orthorhombic ordered Ge0.375Si0.625 (Pmm2), neutral vacant Ge site (site 3 of 3), 32-atom cell
functional: PBEsol
mean outward displacement of first-shell atoms from the defect site: -0.321 Å
max. displacement of host atoms: 0.408 Å

Cd2Zn3S4Se (R3m), neutral Zn vacancy (next to 4 S), 40-atom cell
functional: PBE
mean outward displacement of first-shell atoms from the defect site: 0.073 Å
max. displacement of host atoms: 0.103 Å

monoclinic CoPt3Si4 (Pm), neutral vacant Pt site (site 2 of 3), 32-atom cell
functional: PBE
mean outward displacement of first-shell atoms from the defect site: -0.127 Å
max. displacement of host atoms: 0.303 Å

monoclinic ordered Ga0.5Al1.5O3 (Cm), neutral vacant Al site (site 1 of 3), 30-atom cell
functional: PBE
mean outward displacement of first-shell atoms from the defect site: 0.163 Å
max. displacement of host atoms: 0.194 Å

trigonal C2GePb3 (P3m1), neutral vacant Pb site (next to 3 C), 24-atom cell
functional: PBE
mean outward displacement of first-shell atoms from the defect site: 0.115 Å
max. displacement of host atoms: 0.523 Å

orthorhombic HfPtSi2 (Pmn21), neutral vacant Pt site, 32-atom cell
functional: PBEsol
mean outward displacement of first-shell atoms from the defect site: -0.049 Å
max. displacement of host atoms: 0.121 Å

monoclinic ordered Ga0.2Al0.8Sb (Cm), neutral vacant Sb site (next to 3 Al and 1 Ga), 50-atom cell
functional: r²SCAN
mean outward displacement of first-shell atoms from the defect site: -0.412 Å
max. displacement of host atoms: 0.592 Å

orthorhombic HfO8Sn3 (Pmmm), neutral vacant Sn site (site 3 of 3), 24-atom cell
functional: PBE
mean outward displacement of first-shell atoms from the defect site: 0.126 Å
max. displacement of host atoms: 0.155 Å

cobalt chromite spinel, neutral vacant Cr site, 28-atom cell
functional: PBEsol
mean outward displacement of first-shell atoms from the defect site: 0.195 Å
max. displacement of host atoms: 0.246 Å

cesium hexaiodostannate double perovskite, neutral vacant Sn site, 36-atom cell
functional: PBE
mean outward displacement of first-shell atoms from the defect site: -0.019 Å
max. displacement of host atoms: 0.115 Å

trigonal MoSe3TeW (P3m1), neutral antisite W on the Te sublattice, 24-atom cell
functional: rev-vdW-DF2
mean outward displacement of first-shell atoms from the defect site: -0.190 Å
max. displacement of host atoms: 0.207 Å

orthorhombic ordered Ge0.5Si0.5O2 (C2221), neutral vacant O site (site 1 of 2), 24-atom cell
functional: PBEsol
mean outward displacement of first-shell atoms from the defect site: -0.283 Å
max. displacement of host atoms: 0.474 Å